We ran r2SCAN+rVV10 on Ge3Se2S (Pnma) and found that its theoretical band gap is 1.11 eV.
When monoclinic Ga3PTe3 (Cc) is calculated with HSE, the theoretical band gap is 1.22 eV.
We ran r²SCAN on rhombohedral MgAl2Zr6N9 (R3m) and found that its theoretical band gap is 0.00 eV.
We ran HSE on orthorhombic SrMgZn2O4 (Pmn21) and found that its theoretical band gap is 3.52 eV.